{"formula": "monoclinic ZrO2(-111), hydroxylated (4.5 bridging OH per nm²)", "case": "H2 adsorbed on a full inhibitor layer of ethanol (bound by EtOH + OH* → C2H5O* + H2O; 4.5 per nm²), cell footprint 1.33 nm²", "xc": "r2SCAN+rVV10", "nearest-neighbor distance from the molecule's H to surface Zr [angstrom]": 3.30, "net Bader charge on the adsorbed molecule [e]": -0.01}